Compound; System; Functional; Remark; Result
protonolysis reaction GeHI3(g) + HI(g) → GeI4(g) + H2(g); -; ωB97X-D3(BJ); -; "entropy change from separated reactants to the transition state on the singlet potential energy surface at 298 K and 1 bar -139.4 J/(mol K); ZPE contribution to ΔH‡ relative to the separated reactants on the singlet surface -0.9 kJ mol⁻¹"
protonolysis reaction Ta(CH3)3Cl2(g) + CH3CH2OH(g) → Ta(CH3CH2O)(CH3)2Cl2(g) + CH4(g); -; ωB97X-D3(BJ); -; "entropy change from separated reactants to the transition state on the singlet potential energy surface at 298 K and 1 bar -194.1 J/(mol K); ZPE contribution to ΔH‡ relative to the separated reactants on the singlet surface 1.8 kJ mol⁻¹"
the gas-phase protolysis Ni(CH2CHCH2)Cp + CH3CH2OH → Ni(CH3CH2O)Cp + CH3CHCH2; -; ωB97X-D3(BJ); spin-contaminated; "entropy change from separated reactants to the transition state on the singlet potential energy surface at 298 K and 1 bar -172.8 J/(mol K); ZPE contribution to ΔH‡ relative to the separated reactants on the singlet surface -8.9 kJ mol⁻¹"
exchange reaction TaH2Br3(g) + SiH4(g) → TaH3Br2(g) + SiH3Br(g); -; ωB97X-D3(BJ); -; "entropy change from separated reactants to the transition state on the singlet potential energy surface at 298 K and 1 bar -144.3 J/(mol K); ZPE contribution to ΔH‡ relative to the separated reactants on the singlet surface 7.1 kJ mol⁻¹"
gas-phase oxidative addition RhCp(CO) + HF → RhHCpF(CO); -; ωB97X-D3(BJ); -; "entropy change from separated reactants to the transition state on the singlet potential energy surface at 298 K and 1 bar -143.8 J/(mol K); ZPE contribution to ΔH‡ relative to the separated reactants on the singlet surface 0.9 kJ mol⁻¹"
gas-phase oxidative addition Pt(CH3)2(cod) + CH3CH2I → Pt(C2H5)(CH3)2(cod)I; cod: 1,5-cyclooctadiene; ωB97X-D3(BJ); -; "entropy change from separated reactants to the transition state on the singlet potential energy surface at 298 K and 1 bar -172.6 J/(mol K); ZPE contribution to ΔH‡ relative to the separated reactants on the singlet surface 0.8 kJ mol⁻¹"
protonolysis reaction GeCl4(g) + (CH3)3CNH2(g) → GeCl3NHC(CH3)3(g) + HCl(g); -; ωB97X-D3(BJ); -; "entropy change from separated reactants to the transition state on the singlet potential energy surface at 298 K and 1 bar -174.4 J/(mol K); ZPE contribution to ΔH‡ relative to the separated reactants on the singlet surface 1.5 kJ mol⁻¹"
gas-phase reaction HfCp2Cl2 + cyclo[OSiH2OSiH2] → Hf(OSiH2OSiH2(cyclo[CHCHCHCHCH]))CpCl2; "second reactant: a molecular model of a siloxane ring of two Si; surface modeled: silica"; ωB97X-D3(BJ); -; "entropy change from separated reactants to the transition state on the singlet potential energy surface at 298 K and 1 bar -182.0 J/(mol K); ZPE contribution to ΔH‡ relative to the separated reactants on the singlet surface 0.9 kJ mol⁻¹"
gas-phase protolysis NbH3Cp2 + HCOOH → NbH2(HCOO)Cp2 + H2; -; ωB97X-D3(BJ); -; "entropy change from separated reactants to the transition state on the singlet potential energy surface at 298 K and 1 bar -157.2 J/(mol K); ZPE contribution to ΔH‡ relative to the separated reactants on the singlet surface -8.2 kJ mol⁻¹"
the gas-phase reaction Al(Me-amd)Cl2 → Al(CH3)Cl2 + CH3NCNCH3; Me-amd: N,N'-dimethylacetamidinate; PBE0-D3(BJ); "the same calculation in ωB97M-V missed its lab check on main-group barriers; the saddle lies below the separated products; a bond opens before this saddle, over an unknown barrier"; one-step entropy of activation (298 K, 1 bar) 10 J/(mol K)
HBr oxidative addition at Rh(Me-amd)(CO)2 forming RhH(Me-amd)Br(CO)2 in the gas phase; Me-amd: N,N'-dimethylacetamidinate; ωB97X-D3(BJ); -; "entropy change from separated reactants to the transition state on the singlet potential energy surface at 298 K and 1 bar -151.9 J/(mol K); ZPE contribution to ΔH‡ relative to the separated reactants on the singlet surface 2.7 kJ mol⁻¹"
the gas-phase protolysis TaH3Cp2 + N2H4 → TaH3(NH2NH)Cp + CpH; -; ωB97X-D3(BJ); -; "entropy change from separated reactants to the transition state on the singlet potential energy surface at 298 K and 1 bar -168.0 J/(mol K); ZPE contribution to ΔH‡ relative to the separated reactants on the singlet surface -8.2 kJ mol⁻¹"
oxidative addition of H2O to Ir(hfac)(CO)2 in the gas phase, giving IrH(hfac)(OH)(CO)2; hfac: hexafluoroacetylacetonate; ωB97X-D3(BJ); -; "entropy change from separated reactants to the transition state on the singlet potential energy surface at 298 K and 1 bar -140.2 J/(mol K); ZPE contribution to ΔH‡ relative to the separated reactants on the singlet surface -2.7 kJ mol⁻¹"
the gas-phase protolysis WOF4 + CH3CH2OH → WO(CH3CH2O)F3 + HF; -; ωB97X-D3(BJ); -; "entropy change from separated reactants to the transition state on the singlet potential energy surface at 298 K and 1 bar -166.2 J/(mol K); ZPE contribution to ΔH‡ relative to the separated reactants on the singlet surface -4.5 kJ mol⁻¹"
gas-phase oxidative addition of CH3OH to Ir(CH2CHCH2)(CO)3 to form IrH(CH2CHCH2)(CH3O)(CO)3; -; ωB97X-D3(BJ); -; "entropy change from separated reactants to the transition state on the singlet potential energy surface at 298 K and 1 bar -152.9 J/(mol K); ZPE contribution to ΔH‡ relative to the separated reactants on the singlet surface -9.6 kJ mol⁻¹"
gas-phase protolysis WH2Cp2 + HBr → WHCp2Br + H2; -; ωB97X-D3(BJ); -; "entropy change from separated reactants to the transition state on the singlet potential energy surface at 298 K and 1 bar -134.7 J/(mol K); ZPE contribution to ΔH‡ relative to the separated reactants on the singlet surface 2.8 kJ mol⁻¹"
the gas-phase oxidative addition RhH(CO)3 + HF → RhH2F(CO)3; -; ωB97X-D3(BJ); -; "entropy change from separated reactants to the transition state on the singlet potential energy surface at 298 K and 1 bar -135.1 J/(mol K); ZPE contribution to ΔH‡ relative to the separated reactants on the singlet surface -1.2 kJ mol⁻¹"
the gas-phase protolysis Zr(N(CH3)2)4 + CH3OH → Zr(N(CH3)2)3(CH3O) + HN(CH3)2; -; ωB97X-D3(BJ); -; "entropy change from separated reactants to the transition state on the singlet potential energy surface at 298 K and 1 bar -177.7 J/(mol K); ZPE contribution to ΔH‡ relative to the separated reactants on the singlet surface 0.6 kJ mol⁻¹"
the gas-phase abstraction IrCl(CO)3 + CH3 → Ir(CO)3 + CH3Cl; -; ωB97X-D3(BJ); -; "Δ‡S at 298 K and 1 bar (doublet PES, referenced to separated reactants) -111.0 J/(mol K); ΔZPVE from the separated reactants to the doublet TS 9.6 kJ mol⁻¹"
gas-phase protolysis ScCp2Cl + N2H4 → Sc(NH2NH)CpCl + CpH; -; ωB97X-D3(BJ); -; "entropy change from separated reactants to the transition state on the singlet potential energy surface at 298 K and 1 bar -181.7 J/(mol K); ZPE contribution to ΔH‡ relative to the separated reactants on the singlet surface -12.8 kJ mol⁻¹"
gas-phase reaction InMe2(NiPr2) → InMe2(NHiPr) + propene; -; PBE0-D3(BJ); not checked against measurements; activation entropy ΔS‡ at T = 298 K and p = 1 bar for a single step 5 J/(mol K)
exchange reaction TiHF3(g) + SiH4(g) → TiH2F2(g) + SiH3F(g); -; ωB97X-D3(BJ); -; "entropy change from separated reactants to the transition state on the singlet potential energy surface at 298 K and 1 bar -135.4 J/(mol K); ZPE contribution to ΔH‡ relative to the separated reactants on the singlet surface 8.1 kJ mol⁻¹"